[DFT-r2SCAN] Cu10ZnAl6 (P-31m): R(450 nm) = 62 %, R(550 nm) = 60 %, R(633 nm) = 56 %, R(650 nm) = 57 %